DFT results

With r2SCAN, we obtain for Ir on W's site in WN [Pm-3m] (rich limits set by the pure elements or spontaneous vacancies, ignoring other compounds) (remark: not checked against measurements) a solution energy of Ir under W-rich conditions, relative to bulk Ir of 2.11 eV and a solution energy of Ir under N-rich conditions, relative to bulk Ir of 1.15 eV.
With r2SCAN-D4/SMD//B3LYP-D4, we obtain for the aqueous oxidation of the Ge-Si bond of Ge(SiH3)2(OH)-SiH3 (a cluster model of SiGe) by ClO⁻ (3 further explicit waters, etchant at 1 mol/L, multistep oxidation) (remark: this method missed its lab check; only the oxidant's O transfer was searched, and its Cl transfer may be much faster; ωB97M-V's barriers for Ge and SiGe are far above those from measured etch rates) a Gibbs energy of activation at 25 °C taken as the largest increase from the reactants or any preceding minimum of 33.9 kJ mol⁻¹ and a common logarithm of the transition-state theory (TST) rate per bond per second in 1 molar etchant at 25 °C of 6.9.
With r2SCAN, we obtain for wurtzite CdS (P63mc) with Ga on 2.78% of the Cd sites (5.5×10²⁰ cm⁻³) (periodic array of neutral dopants, at the undoped r2SCAN+rVV10 lattice) (remark: not checked against measurements) a SOC correction to E_F − E_C in a rigid-band model of the pristine host at equal electron density of 0.000 eV.
Calculations on a B atom occupying an Al lattice site neighboring a Zr atom occupying an Al lattice site (B(Al)–Zr(Al)) in AlN (aluminum nitride) (charge +1, C1 symmetry) with HSE06 at r2SCAN's lattice (remark: the structure may be metastable in r2SCAN; the defect has a further local mode, which wasn't calculated) yield a mean separation of the defect's boron atom from 3 neighbouring nitrogen atoms of 1.651 angstrom.
With LC-ωPBE-D3(BJ)/SMD//B3LYP-D4, we obtain for the aqueous cleavage of the Sn-N bond of Sn(OH)3-NHSn(OH)3 (a cluster model of the oxidised surface of a nitride of Sn) by H3PO4 (3 further explicit waters, etchant at 1 mol/L, a path on which the metal first binds the new group) (remark: this method missed its lab check; rough, as its top isn't a saddle; the metal has fewer neighbors than in many solids, so may react far more easily than its film; the metal may hold too few waters; ωB97M-V's barriers on metals are below measured ones; forms with a further bridge, which can be much lower, were left out) a Gibbs energy of activation at 25 °C taken as the largest increase from the reactants or any preceding minimum of 71.3 kJ mol⁻¹ and a common logarithm of the transition-state theory (TST) rate per bond per second in 1 molar etchant at 25 °C of 0.3.
Calculations on the Si–Si oxidation reaction between the HO2⁻ anion and the Si(SiH3)(OH)2–SiH3 molecular cluster model of silicon in water (6 further explicit waters, etchant at 1 mol/L, multistep oxidation) with PBE0-D3(BJ)/SMD//B3LYP-D4 (remark: this method missed its lab check; the change with temperature is unreliable) yield a common logarithm of the transition-state theory (TST) rate per bond per second in 1 molar etchant at 80 °C of 6.3.
Calculations on a C atom (in C8H21N2Si; bonded to 2 H, N and C; one of 4 alike) of reacted SiH2(NEt2)2 (split into C8H21N2Si (on Cu and O) and H (on Cu)) on clean Cu2O(111) (coverage 0.81 per nm²) with PBEsol ΔSCF on r2SCAN+rVV10 geometries (remark: not checked against measurements; another termination may be more stable; the surface is metastable, as it has a lower form; includes a rearrangement of the slab; other products may be lower) yield a ΔE_B(C 1s) relative to gas-phase bis(diethylamino)silane (C bonded to 2 H, N and C) of 0.43 eV.
Calculations on N on O's site in amorphous Ga-Zn oxide (Ga:Zn = 5:1) with DD-PBE0 (remark: a learned potential made the glass; not checked against measurements, and a related check on crystals missed; a single hole may be bound too weakly) yield a standard deviation of the effective electron-electron correlation energy U across sites of 0.52 eV.
With LAK on r2SCAN geometries, we obtain for a Ga atom (bonded to 5 O; 3.16 Å from the defect) at interstitial H (charge -1; as H on metal; nearest metals Ga at 1.6 Å, Ga at 2.8 Å, Ga at 2.9 Å, Ga at 3.0 Å and Ga at 3.2 Å) in amorphous Ga2O3 (a-Ga2O3) (remark: such values missed their lab check; a learned potential made the glass; usually not the lowest form at this charge) a ⁷¹Ga quadrupolar coupling constant C_Q of -6.3 MHz.
Calculations on interstitial Ru (Ru(i)) in rhombohedral BaTiO3 with HSE06 (remark: a lower state may be missing; less sure for a partly filled d or f shell; a charge may not be stable; the carriers may be the host's own; the host's gap is unsure; this method missed its lab check) yield an E(5+/4+) - E_VBM of 0.21 eV and an E_CBM - E(5+/4+) of 3.94 eV.
Calculations on Sc in place of one Ni atom 3.8 Å below the Ni-terminated δ-Ni2Si(100) surface (axes b < a < c) with RPBE on rescaled rev-vdW-DF2 geometries (remark: the same calculation in rev-vdW-DF2 missed its lab check on pure metals; the clean slab may be magnetic; a whole plane shifted sideways, so it may depend on the slab's size) yield a substitution energy of Sc for Ni relative to solid Sc and ferromagnetic bulk Ni of 0.80 eV.
With HSE06 on r2SCAN geometries, we obtain for an O atom (bonded to 4 Zn; 3.04 Å from the defect) at an O vacancy with one H 3.0 Å away (charge -1; as H on metal; the missing O was bonded to 1 In and 3 Zn; the metals nearest to the vacant site are Zn at 1.4 Å, Zn at 1.5 Å, In at 2.1 Å, Zn at 2.5 Å and Zn at 3.2 Å) in amorphous ternary oxide containing indium and zinc in a mole ratio of 1 to 3 (remark: such values missed their lab check; a learned potential made the glass; it may ionize in a larger cell; metals trap two of the electrons, and in HSE06 such forms are almost never as stable as charge +1) a NQCC C_Q for ¹⁷O of -2.42 MHz.
With r2SCAN, we obtain for a-HfO2/a-SiO2 interface with a nearby oxygen vacancy (0.8 Å into the amorphous SiO2 from interface 1) (remark: one site in one model; a metastable level in HSE06; the same calculation in HSE06 missed its lab check) a (+1/0) charge transition level above the a-HfO2 VBM of 0.76 eV.
Calculations on interstitial As (As(i)) in ordered GeSe0.25S0.75 [P-1, #2] (an ordered alloy, with the pure elements as reservoirs) with HSE06 (remark: a lower state may be missing; not checked against measurements) yield a defect formation energy E^f for a mid-gap Fermi level of 1.61 eV, a thermodynamically stable charge state at E_F = E_VBM + E_g/2 of -1 e, a defect formation energy of the +3 charge state for E_F at the valence band edge of 0.93 eV, a defect formation energy of the +1 charge state for E_F at the valence band edge of 1.68 eV and a defect formation energy of the -1 charge state for E_F at the valence band edge of 2.43 eV.
Calculations on La on Al's site next to Mg on Al's site in α-Al2O3 [R-3c] (charge 0, spin 1/2, about C1 symmetry, nucleus: La with 10 O at 2.14 to 3.01 Å, part of the defect, 4.1 Å from the atom with the most spin) with PBEsol on HSE06 geometries yield an integrated spin magnetization in the atom's Voronoi volume of 0.044 electrons.
Calculations on atomic N adsorbed on InP(100)-(2×2), ending in P dimers with one H each (coverage 0.72 per nm²) with ωB97M-V//r2SCAN+rVV10 (remark: not checked against measurements; at best metastable, as a reacted form is lower in r2SCAN+rVV10) yield a ΔE_ads (negative means binding) of -3.80 eV and an adsorption energy relative to ½ N2 of 1.20 eV.